Rb4CdZnSn2 (space group C2/m) by optB88-vdW (remark: doubtful: it includes the strain energy of another functional's geometry) -> formation energy -0.27 eV per atom
MnNi$_2$Al$_3$, film, in (110) orientation,, thickness ≈ 8 Å by HSEsol -> theoretical band gap 0.00 eV
orthorhombic KScRu$_2$O$_6$ (space group Imm2) by r2SCAN -> lattice constant a 5.575 Å, lattice constant b 7.579 Å, lattice constant c 5.374 Å, density 5.590 g/cm³, mean distance to the nearest neighbour 2.024 Å, shortest distance between two atoms 1.924 Å
tetragonal CeSi$_2$ (110) surface (space group I4$_1$/amd), 7.1 Å slab by HSE06 -> work function 3.76 eV
monoclinic SrFeO$_2$Cl (space group C2/m) by r2SCAN (remark: not the ground state) -> formation energy -2.32 eV per atom
tetragonal Cu$_4$ZrS$_4$ (001) surface (space group I-42m), 16.0 Å slab by r2SCAN -> ionization energy 5.98 eV
tetragonal BaMgCu (space group P4/nmm), v$_\text{Mg}^{0}$, vs. pure elements, 24 atoms/cell by r2SCAN -> formation energy 1.15 eV
ordered In$_{0.875}$Ga$_{0.125}$Se, v$_\text{In}^{0}$ (site 3 of 3) in a sheet, vs. pure elements, 32 atoms/cell by MACE-MPA-0 (machine-learned potential) -> formation energy 1.93 eV
tetragonal U$_2$N$_2$Te (space group I4/mmm) by HSEsol -> largest spin moment on one atom 1.532 μB
orthorhombic BaFeNiP$_2$ (space group Imm2), Cs$_\text{Ba}$, site fraction 1/6 by PBEsol -> lattice constant a 3.748 Å, lattice constant b 3.751 Å, lattice constant c 12.58 Å, mean distance from the doped site to its 22 nearest neighbours 3.619 Å, change in volume per atom 1.223 %
hexagonal YCuIn (space group P-62m) by r2SCAN -> volume 21.0 Å³ per atom
B2 TiRu, Rh$_\text{Ru}$, site fraction 1/16 by MS-PBEl -> density of states within about 0.4 eV of the Fermi level 0.327 states/eV per atom
Ru5Rh (space group C2/m) by HSE06 (remark: doubtful: it includes the strain energy of another functional's geometry) -> formation energy 0.01 eV per atom
tetragonal CsK$_4$CuO$_2$Se (space group P4/mmm), As$_\text{O}$, site fraction 1/8 by HSE06+SOC (remark: doubtful) -> theoretical widest gap near the Fermi level 1.033 eV
monoclinic LaCoAl (010) surface (space group C2/m), 6.6 Å slab by PBEsol -> density of states within about 0.2 eV of the Fermi level 0.815 states/eV per atom
rhombohedral SrIrZn$_2$ (space group R-3m) by LDA -> density of states within about 0.2 eV of the Fermi level 0.562 states/eV per atom, mean Fermi velocity 4.308 10⁵ m/s